- CsTlBrF2 (Imm2, No. 44), +2% uniaxial strain along [001], other dimensions held: PBE total energy per atom referenced to zero strain 0.838 meV per atom, applied uniaxial stress (σ > 0 for tension) 0.459 GPa